When Pd1 Ta1 [#129] is calculated with HSE12+SOC, the theoretical band gap is 0.00 eV.
We ran SevenNet-l3i5 (machine-learned potential) on PbCu2O3 [Pmmn] and found that its volume is 15.8 Å³ per atom.
We ran r²SCAN on Ga2VPO8 [P-4] (2 + 2 superlattice) and found that its median energy of the optical transitions is 8.636 eV.
When Mn4Fe2AlGa [Pmmm] (1 + 1 superlattice) is calculated with HSE (remark: doubtful: it includes the strain energy of another functional's geometry), the formation energy is 0.29 eV per atom.
When W2Co5Ir5 [Pmma] (2 + 2 superlattice) is calculated with GGA-PBEsol, the theoretical band gap is 0.00 eV.
When Ag1 Au1 K2 P2 Rb2 [#6] ((2+2) SL) is calculated with HSE, the theoretical band gap is 1.68 eV.
We ran GGA-PBEsol on Gd1 Pd2 Ru2 Y1 [#44] ((1+1) SL) and found that its formation energy is -0.49 eV per atom.
When Ni1 Pd2 Ta1 [#139] is calculated with BEEF-vdW, the reflectance at 589 nm is 58.32 %, the refractive index at 589 nm is 4.837, the extinction coefficient at 589 nm is 3.514, the refractive index at 193 nm is 1.006 and the extinction coefficient at 193 nm is 2.406.
We ran HSE on Al1 Be1 Ga1 Te4 [#1] ((2+2) SL) and found that its volume is 28.8 Å³ per atom.
We ran GGA-PBEsol on Cu3 Fe1 S2 Se2 [#111] ((2+2) SL) and found that its volume is 19.1 Å³ per atom.
When Ag1 Au1 Br2 Cu1 I2 [#81] ((2+2) SL) is calculated with WC, the theoretical band gap is 0.00 eV.
When S2 Se2 Sn1 Zr1 [#9] is calculated with rVV10 (remark: doubtful: it includes the strain energy of another functional's geometry), the formation energy is -0.87 eV per atom.
When Ga1 Nb2 O8 Sc1 [#2] ((2+2) SL) is calculated with MACE-MPA-0 (machine-learned potential), the bulk modulus is 164 GPa.
When Ti2AgAu [P2/m] (2 + 2 superlattice) is calculated with PBEsol+DMFT, the largest lasting moment of a d shell in the paramagnet is 0.639 μB, the largest instantaneous moment of a d shell is 1.776 μB and the mass enhancement of the quasiparticles is 1.647.
When a nanosheet of NiO2 (nickel dioxide) (bilayer, 180° twist, O on top of O) is calculated with PBEsol+DMFT, the largest lasting moment of a d shell in the paramagnet is 0.000 μB and the largest instantaneous moment of a d shell is 1.191 μB.
When Co3 Ni3 Pt2 [#47] ((1+1) SL) is calculated with GGA-PBEsol, the magnetic moment is 1.01 μB per atom.